DFT results

ωB97M-V//ωB97X-D3(BJ) predicts that the gas-phase dissociative electron attachment e⁻ + AsCl2(NiPr2) → AsCl2 + NiPr2⁻ (remark: not checked against measurements) has a thermochemical onset at 0 K of 1.80 eV.